optB88-vdW//rev-vdW-DF2 predicts that the Ru(C$_2$H$_5$)* + O* → Ru(C$_2$H$_4$)* + OH* step on the (10$\bar{1}$5) surface of Ru (remark: this method puts whole depositions too far uphill) has a surface reaction energy ΔE, each adsorbate in its own cell of -0.01 eV.